Formula  Symmetry  Method  Result
Pd5Bi2Se2  C2/m  r2SCAN meta-GGA  main component Vzz of the EFG tensor at Bi 17.8 ×10²¹ V/m²; Bi-site field-gradient asymmetry parameter 0.00; Bi quadrupolar coupling magnitude 182 MHz; highest Bi NQR frequency 30.3 MHz; main component Vzz of the EFG tensor at Se 11.0 ×10²¹ V/m²; Se-site field-gradient asymmetry parameter 0.08
Rb2AgBi  Cmcm  r²SCAN+rVV10  main component Vzz of the EFG tensor at Rb -2.08 ×10²¹ V/m²; Rb-site field-gradient asymmetry parameter 0.45; Rb quadrupolar coupling magnitude 6.73 MHz; highest Rb NQR frequency 3.47 MHz; main component Vzz of the EFG tensor at Ag -18.1 ×10²¹ V/m²; Ag-site field-gradient asymmetry parameter 0.07
Zr2GaSb  P21/m  r2SCAN meta-GGA  main component Vzz of the EFG tensor at Ga -6.10 ×10²¹ V/m²; Ga-site field-gradient asymmetry parameter 0.89; Ga quadrupolar coupling magnitude 25.2 MHz; highest Ga NQR frequency 14.2 MHz; main component Vzz of the EFG tensor at Sb -8.32 ×10²¹ V/m²; Sb-site field-gradient asymmetry parameter 0.42
Li2Sc2ZrSe6  C2/m  r2SCAN meta-GGA  main component Vzz of the EFG tensor at Li -0.01 ×10²¹ V/m²; Li-site field-gradient asymmetry parameter 0.77; Li quadrupolar coupling magnitude 0.0097 MHz; highest Li NQR frequency 0.0053 MHz; main component Vzz of the EFG tensor at Sc 0.63 ×10²¹ V/m²; Sc-site field-gradient asymmetry parameter 0.75
La3ZrO  Pm-3m  r²SCAN+rVV10  main component Vzz of the EFG tensor at La -18.8 ×10²¹ V/m²; La-site field-gradient asymmetry parameter 0.00; La quadrupolar coupling magnitude 93.6 MHz; highest La NQR frequency 20.0 MHz; main component Vzz of the EFG tensor at Zr 0.00 ×10²¹ V/m²; main component Vzz of the EFG tensor at O 0.00 ×10²¹ V/m²
CdGa2I2Br2  C2/m  r²SCAN+rVV10  main component Vzz of the EFG tensor at I -22.7 ×10²¹ V/m²; I-site field-gradient asymmetry parameter 0.38; I quadrupolar coupling magnitude 378 MHz; highest I NQR frequency 110 MHz; main component Vzz of the EFG tensor at Br 11.7 ×10²¹ V/m²; Br-site field-gradient asymmetry parameter 0.06
Bi(TeO3)I  P21/c  r²SCAN+rVV10  main component Vzz of the EFG tensor at I 20.2 ×10²¹ V/m²; I-site field-gradient asymmetry parameter 0.72; I quadrupolar coupling magnitude 336 MHz; highest I NQR frequency 93.1 MHz
Rb2NaCdF6  Fm-3m  r2SCAN meta-GGA  main component Vzz of the EFG tensor at Rb 0.00 ×10²¹ V/m²; main component Vzz of the EFG tensor at Na 0.00 ×10²¹ V/m²; main component Vzz of the EFG tensor at Cd 0.00 ×10²¹ V/m²; main component Vzz of the EFG tensor at F 12.0 ×10²¹ V/m²; F-site field-gradient asymmetry parameter 0.00
Ca3HfSi2O9  P21/c  r2SCAN meta-GGA  main component Vzz of the EFG tensor at Hf 25.6 ×10²¹ V/m²; Hf-site field-gradient asymmetry parameter 0.49; Hf quadrupolar coupling magnitude 2084 MHz; highest Hf NQR frequency 435 MHz
Sc3Mg2Cu3  Immm  r2SCAN meta-GGA  main component Vzz of the EFG tensor at Mg -0.85 ×10²¹ V/m²; Mg-site field-gradient asymmetry parameter 0.00; Mg quadrupolar coupling magnitude 4.09 MHz; highest Mg NQR frequency 1.23 MHz
Sc2Fe3Ga4  Fmmm  r2SCAN meta-GGA  main component Vzz of the EFG tensor at Sc -1.62 ×10²¹ V/m²; Sc-site field-gradient asymmetry parameter 0.21; Sc quadrupolar coupling magnitude 8.62 MHz; highest Sc NQR frequency 1.84 MHz; main component Vzz of the EFG tensor at Ga -7.57 ×10²¹ V/m²; Ga-site field-gradient asymmetry parameter 0.60
SrLaNi2Ge4  Amm2  r2SCAN meta-GGA  main component Vzz of the EFG tensor at Sr 1.75 ×10²¹ V/m²; Sr-site field-gradient asymmetry parameter 0.85; Sr quadrupolar coupling magnitude 12.9 MHz; highest Sr NQR frequency 2.02 MHz; main component Vzz of the EFG tensor at La -3.99 ×10²¹ V/m²; La-site field-gradient asymmetry parameter 0.83
K3RuH7  Fmm2  r2SCAN meta-GGA  main component Vzz of the EFG tensor at Ru -9.60 ×10²¹ V/m²; Ru-site field-gradient asymmetry parameter 0.07; Ru quadrupolar coupling magnitude 107 MHz; highest Ru NQR frequency 32.0 MHz
Ca3VPd12  P4/mmm  r2SCAN meta-GGA  main component Vzz of the EFG tensor at V -1.53 ×10²¹ V/m²; V-site field-gradient asymmetry parameter 0.00; V quadrupolar coupling magnitude 1.93 MHz; highest V NQR frequency 0.413 MHz
NiRhGe  Pnma  r2SCAN meta-GGA  main component Vzz of the EFG tensor at Ni 1.12 ×10²¹ V/m²; Ni-site field-gradient asymmetry parameter 0.81; Ni quadrupolar coupling magnitude 4.40 MHz; highest Ni NQR frequency 2.43 MHz; main component Vzz of the EFG tensor at Rh -3.29 ×10²¹ V/m²; Rh-site field-gradient asymmetry parameter 0.45
LuIn(BO3)2  R-3  r2SCAN meta-GGA  main component Vzz of the EFG tensor at O -6.75 ×10²¹ V/m²; O-site field-gradient asymmetry parameter 0.73; O quadrupolar coupling magnitude 4.18 MHz; highest O NQR frequency 1.16 MHz
YSc2Ni4Si4  Immm  r2SCAN meta-GGA  main component Vzz of the EFG tensor at Ni -2.64 ×10²¹ V/m²; Ni-site field-gradient asymmetry parameter 0.67; Ni quadrupolar coupling magnitude 10.3 MHz; highest Ni NQR frequency 5.54 MHz
BaAgInSe3  P21/m  r²SCAN+rVV10  main component Vzz of the EFG tensor at Ag -0.87 ×10²¹ V/m²; Ag-site field-gradient asymmetry parameter 0.65; main component Vzz of the EFG tensor at Ba 3.73 ×10²¹ V/m²; Ba-site field-gradient asymmetry parameter 0.44; Ba quadrupolar coupling magnitude 21.3 MHz; highest Ba NQR frequency 11.0 MHz
Hf5TaC4  C2/m  r2SCAN meta-GGA  main component Vzz of the EFG tensor at Ta -11.2 ×10²¹ V/m²; Ta-site field-gradient asymmetry parameter 0.16; Ta quadrupolar coupling magnitude 855 MHz; highest Ta NQR frequency 183 MHz
ZrCo4B4  P42/n  r2SCAN meta-GGA  main component Vzz of the EFG tensor at Zr -5.64 ×10²¹ V/m²; Zr-site field-gradient asymmetry parameter 0.00; Zr quadrupolar coupling magnitude 24.0 MHz; highest Zr NQR frequency 7.20 MHz; main component Vzz of the EFG tensor at Co -2.26 ×10²¹ V/m²; Co-site field-gradient asymmetry parameter 0.56
CaAgGa  C2/m  r2SCAN meta-GGA  main component Vzz of the EFG tensor at Ga 5.09 ×10²¹ V/m²; Ga-site field-gradient asymmetry parameter 0.29; Ga quadrupolar coupling magnitude 21.0 MHz; highest Ga NQR frequency 10.7 MHz
La4Ir2Sn  Cmcm  r2SCAN meta-GGA  main component Vzz of the EFG tensor at Sn -11.7 ×10²¹ V/m²; Sn-site field-gradient asymmetry parameter 0.42
Tl2BiAuCl6  P1  r²SCAN+rVV10  main component Vzz of the EFG tensor at Bi 5.51 ×10²¹ V/m²; Bi-site field-gradient asymmetry parameter 0.52; Bi quadrupolar coupling magnitude 56.2 MHz; highest Bi NQR frequency 9.16 MHz
Gd3Si2O6Cl5  C2/m  r2SCAN meta-GGA  main component Vzz of the EFG tensor at Si 3.84 ×10²¹ V/m²; Si-site field-gradient asymmetry parameter 0.62
Rb4AgAuAs2  C2/m  r²SCAN+rVV10  main component Vzz of the EFG tensor at As -8.57 ×10²¹ V/m²; As-site field-gradient asymmetry parameter 0.62; As quadrupolar coupling magnitude 64.4 MHz; highest As NQR frequency 34.2 MHz
TaNiRuPd  Pmmm  r2SCAN meta-GGA  main component Vzz of the EFG tensor at Pd 5.72 ×10²¹ V/m²; Pd-site field-gradient asymmetry parameter 0.18; Pd quadrupolar coupling magnitude 91.4 MHz; highest Pd NQR frequency 27.2 MHz
Ba6In5N  R-3c  r2SCAN meta-GGA  main component Vzz of the EFG tensor at Ba -7.16 ×10²¹ V/m²; Ba-site field-gradient asymmetry parameter 0.55; Ba quadrupolar coupling magnitude 40.9 MHz; highest Ba NQR frequency 21.4 MHz; main component Vzz of the EFG tensor at N 0.85 ×10²¹ V/m²; N-site field-gradient asymmetry parameter 0.00
Rb2TlVSe4  I-42m  r²SCAN+rVV10  main component Vzz of the EFG tensor at V -3.07 ×10²¹ V/m²; V-site field-gradient asymmetry parameter 0.00; V quadrupolar coupling magnitude 3.87 MHz; highest V NQR frequency 0.828 MHz; main component Vzz of the EFG tensor at Se 7.57 ×10²¹ V/m²; Se-site field-gradient asymmetry parameter 0.49
FrCuUSe3  Cmcm  r²SCAN+rVV10  main component Vzz of the EFG tensor at Fr 16.2 ×10²¹ V/m²; Fr-site field-gradient asymmetry parameter 0.75; main component Vzz of the EFG tensor at Cu -0.60 ×10²¹ V/m²; Cu-site field-gradient asymmetry parameter 0.40; Cu quadrupolar coupling magnitude 3.19 MHz; highest Cu NQR frequency 1.64 MHz
Ag3Bi3SnS8  R-3m  r2SCAN meta-GGA  main component Vzz of the EFG tensor at Ag -0.66 ×10²¹ V/m²; Ag-site field-gradient asymmetry parameter 0.28; main component Vzz of the EFG tensor at Bi 6.34 ×10²¹ V/m²; Bi-site field-gradient asymmetry parameter 0.35; Bi quadrupolar coupling magnitude 64.7 MHz; highest Bi NQR frequency 10.7 MHz
ordered Zr0.25Ti0.75Ir  P4/mmm  r2SCAN meta-GGA  main component Vzz of the EFG tensor at Zr -4.38 ×10²¹ V/m²; Zr-site field-gradient asymmetry parameter 0.03; Zr quadrupolar coupling magnitude 18.6 MHz; highest Zr NQR frequency 5.59 MHz
Rb3MgCd2F9  P-3m1  r2SCAN meta-GGA  main component Vzz of the EFG tensor at Mg 0.106 ×10²¹ V/m²; Mg-site field-gradient asymmetry parameter 0.00; Mg quadrupolar coupling magnitude 0.512 MHz; highest Mg NQR frequency 0.154 MHz; main component Vzz of the EFG tensor at Cd -0.43 ×10²¹ V/m²; Cd-site field-gradient asymmetry parameter 0.00